O-site F in amorphous Ga-Zn mixed oxide ([Ga]:[Zn] = 1:1), for EF at the conduction band minimum and ½F2 and ½O2 reservoirs, at the oxygen site formerly bound to gallium at 1.92 and 1.96 Å and zinc at 2.00 and 2.21 Å by HISS (remark: a learned potential made the glass; not checked against measurements; one site in one model) -> formation energy (charge -1) 0.19 eV
Ge [Fd-3m], ordered substitutional alloy with P occupying 1/16 of the Ge sites, Ge15P (R3m), uncharged cell by r²SCAN (remark: good to about 1 Å³) -> volume change per P atom (from the pure host) 0.3 Å³
one adsorbed antimony atom at a step with a triangular microfacet (B type) on the (0001) surface of ruthenium by r2SCAN+rVV10 (remark: the slab's magnetism may be an artefact) -> energy at the step's foot relative to the terrace -0.619 eV
clean NiAl(110) surface, ordered monolayer of the alcohol C12H26O (R-OH → RO* + ½ H2, R = dodecyl), 4.33 molecules/nm², 1 per cell by optB88-vdW on rev-vdW-DF2 geometries (remark: not checked against measurements; noisy by about 0.05 eV) -> work function of the uncoated surface 4.89 eV
the gas-phase abstraction Al(C2H5)3 + CF3 → Al(CH3CH)(C2H5)2 + CHF3 by ωB97X-D3(BJ) -> C-H distance (reacting bond in the first reactant) 1.11 Å, C-H Mayer bond order (reacting bond in the first reactant) 0.90, Hirshfeld charge on the Al in the first reactant 0.57 e, Hirshfeld charge on the C at the reaction site in the first reactant -0.26 e
hydroxylated cubic bixbyite In2O3(111) (3.4 bridging OH/nm²), W atom (in F5W; bonded to 5 F, and to O of the surface) of the adsorbed product of the step O-H* + WF6 → O-WF5* + HF, surface concentration Γ = 0.56 nm⁻² by r2SCAN on r2SCAN+rVV10 geometries (remark: the product may have lower forms) -> Bader charge of W (ground state) 3.30 e
clean Mo(110), surface Mo atom (bonded to 10 Mo, and to I and Ti of the adsorbate; 0.1 Å above the adsorbate-free surface's top heavy atom; one of 2 alike) beside intact adsorbed TiI4, surface concentration Γ = 0.89 nm⁻² by RPBE ΔSCF on r2SCAN+rVV10 geometries (remark: its lab check passed, but had no case like this; partly dissociated, with a bond stretched by over 18%; at best metastable, as a reacted form is lower) -> core-level Mo 3d5/2 binding energy (from the Fermi level, calibrated to one measured line) 227.77 eV, core-level Mo 3d5/2 binding-energy shift (relative to the substrate's own line) -0.12 eV
ZnTe (F-43m) with N on 6.25% of the Te sites (1.1×10²¹ cm⁻³), periodic array of neutral dopants, at the undoped r2SCAN+rVV10 lattice, no spin-orbit coupling by HSE06 on r2SCAN geometries (remark: not checked against measurements) -> band velocity relative to the undoped band's (corrected for the array's band folding, at the Fermi surface) 0.94, spectral weight kept by the unfolded band (at the Fermi surface) 81 %, share of the band on N (at the Fermi surface) 1.0 %, share of the band on the replaced atom before doping (at the Fermi surface) 5.3 %
hydroxylated monoclinic HfO2 (001) facet with 7.6 μ-OH groups per nm², O atom (in MoO2; bonded to Mo, and to Hf of the surface) of the adsorbed product of the step O-H* + O-MoO2Cl* → (O)2MoO2* + HCl (earlier: MoO2Cl2 binds at O-H and loses Cl as HCl), surface concentration Γ = 0.95 nm⁻² by PBEsol ΔSCF on r2SCAN+rVV10 geometries (remark: its lab check passed, but had no case like this; the product may have lower forms) -> core-level O 1s binding energy (from the vacuum level of the adsorbate-free surface, calibrated to one measured line) 535.72 eV, core-level O 1s binding-energy shift (relative to the substrate's own line) 0.31 eV
amorphous SiO2 with a free OH density of 1.4 nm⁻², etch step (*O)2SiF2 + HF(g) + HF(g) → (*O)SiF3 + *OH + HF(g) (HF breaking the Si-O back bond, with a second HF as the proton's relay; once the site has reacted with 1 HF), site: Si, initial bonds: F 1.58 Å, F 1.58 Å, O 1.59 Å, O 1.61 Å, bond broken: 1.59 Å, cell area: 1.45 nm² by r2SCAN+rVV10 (remark: one patch of a glass that a learned potential made; one site of one small amorphous model; the surface is metastable, as it has a lower form) -> zero-point correction to the co-adsorption energy of both molecules before reaction 0.16 eV
interstitial H defect in the near-interface region of an amorphous Al2O3/bixbyite In2O3(001) stack, on the a-Al2O3 side, 2.1 Å from interface 1, bonds: 1 O at charge +1, 1 Al at charge -1 by HSE (remark: one site in one model; shallow levels aren't counted) -> stable charge across the gap of bixbyite In2O3 1 e
SiH2Cl on Si-terminated CoSi2(111) with 0.7 iPr-DAD nm⁻² preadsorbed, 1.49 nm² cell, iPr-dad: 1,4-diisopropyl-1,4-diazabutadiene by rev-vdW-DF2 -> shortest bond from adsorbate Si to surface Co 2.32 Å, shortest bond from adsorbate Si to surface Si 2.82 Å, Si-H bond length within the adsorbate 1.50 Å, Si-Cl bond length within the adsorbate 2.15 Å
oxygen vacancy near the a-La2O3/a-SiO2 interface, 1.8 Å from interface 1 in a-La2O3, coordinated by 4 La by r²SCAN (remark: one site in one model; a metastable level in HSE06; the glass itself may hold the carrier; a lower electronic state wasn't relaxed; a nearby site is lower; a lower state of another sort isn't counted; the same calculation in HSE06 missed its lab check) -> transition level above valence band of amorphous La2O3 (+1/0) 3.47 eV
amorphous indium silicon oxide (In:Si = 14:1 in atomic ratio) with interstitial hydrogen, averaged across sites by HISS (remark: a learned potential made the glass; not checked against measurements) -> lowest single-hop barrier (charge +1, the proton moves to another O) 0.72 eV
Si(100) slab with N surface coverage of 13.5 atoms per square nanometre, built from the bare p(2×2) surface with buckled dimers, reaction 1/2 N2(g) → N(surface), 1.18 nm² surface cell by RPBE//r2SCAN+rVV10 (remark: r2SCAN+rVV10 missed its lab check on metals; a rebuilt layer, which a real surface needn't reach) -> mean reaction energy (from zero up to this coverage) -1.07 eV, mean reaction energy (from 10.2 per nm² up to this coverage) -1.36 eV
a-Ga-Zn-O (cation ratio Ga:Zn = 1:2), Zn atom (bonded to 4 O; 3.38 Å from the defect) (the lower in coupling of 2 such) at an O vacancy holding one H (charge +1; as H on metal; the missing O was bonded to 1 Ga and 2 Zn; nearest metals Ga at 1.8 Å, Zn at 1.9 Å, Zn at 2.4 Å, Zn at 3.3 Å and Zn at 3.4 Å) by LAK on r2SCAN geometries (remark: such values missed their lab check; a learned potential made the glass) -> quadrupole coupling C_Q of ⁶⁷Zn -17.0 MHz
gas-phase reaction Y(NMe2)3 → YH(NMe2)2 + MeN=CH2 by transition-state theory on CCSD(T)//PBE0-D3(BJ) (remark: not checked against measurements; the saddle lies below the separated products) -> log10 of the high-pressure rate constant in s⁻¹ (200 °C) -1.5, log10 of the high-pressure rate constant in s⁻¹ (300 °C) 2.1
rutile GeO2 [P42/mnm], N on O's site next to a vacancy of O, charge 0, spin 1/2, about C2v symmetry, nucleus: N with 3 Ge at 1.80 to 1.88 Å, part of the defect, 4.37 Å from the atom with the most spin by DD-PBE0 on HSE06 geometries (remark: this charge is never the stable one) -> isotropic ¹⁴N hyperfine coupling a 46.1 MHz, axial ¹⁴N hyperfine coupling b (A∥ = a + 2b) 3.52 MHz, quadrupole coupling eQVzz/h of ¹⁴N -5.39 MHz, net spin on the atom (in its Voronoi cell) 0.075 electrons
AlN (aluminum nitride), Ca_{Al}–Ga_{Al}, charge +1, spin 1, about C1 symmetry, nucleus: Al with 4 N at 1.85 to 1.93 Å, 1.93 Å from the atom with the most spin by r2SCAN on HSE06 geometries -> quadrupole coupling eQVzz/h of ²⁷Al 8.46 MHz, net spin on the atom (in its Voronoi cell) -0.003 electrons
cubic ZrC (zirconium carbide) [Fm-3m], vacancy-assisted Sb migration, C-site species + V_C pair, chemical-potential range cut off by elemental precipitation or spontaneous vacancies, stability against other compounds not imposed by PBEsol on r2SCAN geometries (remark: the same calculation in r2SCAN missed its lab check; diffusion in real samples may be far faster) -> activation energy of diffusion with equilibrium vacancies (Zr-rich) 3.17 eV, activation energy of diffusion with equilibrium vacancies (C-rich) 4.14 eV
a-In-Ga-O (cation ratio In:Ga = 1:5), O atom (bonded to 2 Ga at 1.77 to 1.81 Å), pristine structure from quench run 6 by r2SCAN with semicore states (remark: such values missed their lab check; a learned potential made the glass) -> quadrupole coupling C_Q of ¹⁷O 5.06 MHz
gaseous Hf(GeH3)Cl3, name: trichloro(germyl)hafnium by binary-encounter-Bethe (BEB) theory on G0W0 levels//ωB97X-D3(BJ) (remark: not checked against measurements) -> total electron-impact ionization cross section at 10 eV 0.0445 Å², total electron-impact ionization cross section at 12 eV 0.433 Å², total electron-impact ionization cross section at 15 eV 3.12 Å², total electron-impact ionization cross section at 20 eV 8.14 Å², total electron-impact ionization cross section at 30 eV 14.3 Å², total electron-impact ionization cross section at 50 eV 18.5 Å²
(10-10) facet of LaCl3, ligand transfer Cl* + Hacac → acac* + HCl, which hands acac to a top La atom (originally bonded to 8 Cl), 1.96 nm² surface cell by r2SCAN+rVV10 (remark: not checked against measurements) -> adsorption energy before reaction (negative if bound) -1.32 eV, reaction energy (from the separated reactants to the separated products) -0.23 eV, reaction energy (from the separated reactants to the adsorbed products, before desorption) -0.50 eV, desorption energy of the gaseous product 0.27 eV
vertically stacked bilayer of PtSSe over GaS (PtSSe ordered Se-Pt-S from below) in AbbA AcB stacking, site letters run upward, cations lowercase and anions uppercase, layers constrained to equal in-plane lattice constants by optB86b-vdW (remark: not checked against measurements; sensitive to the choice of valence shells) -> energy relative to AbbA BaC stacking 66.69 meV per unit cell, interlayer spacing between the facing atomic planes 3.758 Å